- pristine platinum (111) substrate, surface Pt atom (bonded to 2 H and 9 Pt; 0.1 Å above the adsorbate-free surface's top heavy atom; one of 2 alike) beside reacted Si2H6 (split into 2 × SiH (on Pt) and 4 × H (on Pt)), 0.94 nm⁻² coverage: RPBE ΔSCF on r2SCAN+rVV10 geometries (remark: its lab check passed, but had no case like this; other products may be lower) core-level Pt 4f7/2 binding energy (from the Fermi level, calibrated to one measured line) 70.99 eV, core-level Pt 4f7/2 binding-energy shift (relative to the substrate's own line) -0.07 eV